We ran r²SCAN+D4 on Zn<sub>4</sub>Cd<sub>3</sub>Se<sub>7</sub> (R3m) (-1% biaxial strain in the (0001) plane) and found that its E<sub>strained</sub> − E<sub>unstrained</sub> is 1.644 meV per atom and its avg. in-plane stress (+ = tension) is -1.069 GPa.

We ran rev-vdW-DF2 on RbPBr<sub>6</sub> (C2/m) (+3% biaxial strain in the (001) plane) and found that its E<sub>strained</sub> − E<sub>unstrained</sub> is 2.922 meV per atom and its avg. in-plane stress (+ = tension) is 0.438 GPa.

We ran PET-OMat-S (machine-learned potential) on AlCdAsSe (R3m) (-3% biaxial strain in the (0001) plane, other dimensions held) and found that its E<sub>strained</sub> − E<sub>unstrained</sub> is 19.84 meV per atom and its avg. in-plane stress (+ = tension) is -4.292 GPa.

When Ga<sub>5</sub>InSb<sub>6</sub> (R3) (+2% biaxial strain in the (0001) plane, other dimensions held) is calculated with rMS-RPBEl, the E<sub>strained</sub> − E<sub>unstrained</sub> is 9.172 meV per atom and the avg. in-plane stress (+ = tension) is 2.194 GPa.

We ran PET-MAD-S 1.6 (machine-learned potential) on Rh<sub>2</sub>LaB<sub>2</sub>O (I4/mmm) (+3% shear strain between [110] and [001]) and found that its E<sub>strained</sub> − E<sub>unstrained</sub> is 2.894 meV per atom and its σ<sub>shear</sub> is 2.480 GPa.

We ran r²SCAN+D3(BJ) on Ga<sub>2</sub>TeSe (P-6m2) (-2.4% uniaxial strain along [11-20]) and found that its E<sub>strained</sub> − E<sub>unstrained</sub> is 4.322 meV per atom and its uniaxial tensile stress (negative in compression) is -2.135 GPa.

We ran r2SCAN meta-GGA on CdMgO<sub>2</sub> (R-3m) (+2% biaxial strain in the (0001) plane) and found that its E<sub>strained</sub> − E<sub>unstrained</sub> is 7.488 meV per atom and its avg. in-plane stress (+ = tension) is 5.423 GPa.

When Mg2ZnO3 (Cc) (+1.2% biaxial strain in the (001) plane) is calculated with PET-OMat-S (machine-learned potential), the E<sub>strained</sub> − E<sub>unstrained</sub> is 2.608 meV per atom and the avg. in-plane stress (+ = tension) is 2.788 GPa.

When rutile GeO<sub>2</sub> (P4<sub>2</sub>/mnm) (+2.25% shear strain between [001] and [110]) is calculated with DFT (PBEsol), the E<sub>strained</sub> − E<sub>unstrained</sub> is 2.067 meV per atom and the σ<sub>shear</sub> is 3.276 GPa.

When ZnCd<sub>3</sub>STe<sub>3</sub> (R3m) (+3% biaxial strain in the (11-20) plane) is calculated with DFT (PBEsol), the E<sub>strained</sub> − E<sub>unstrained</sub> is 13.11 meV per atom and the avg. in-plane stress (+ = tension) is 2.286 GPa.

We ran rSCAN on tetragonal NbKO<sub>3</sub> (-4.5% uniaxial strain along [001], other dimensions held) and found that its E<sub>strained</sub> − E<sub>unstrained</sub> is 18.01 meV per atom and its uniaxial tensile stress (negative in compression) is -5.449 GPa.

We ran HSE06 hybrid DFT on Zn<sub>3</sub>Hg<sub>4</sub>Se<sub>2</sub>Te<sub>5</sub> (R3m) (+2.4% biaxial strain in the (11-20) plane, other dimensions held) and found that its E<sub>strained</sub> − E<sub>unstrained</sub> is 11.40 meV per atom and its avg. in-plane stress (+ = tension) is 2.318 GPa.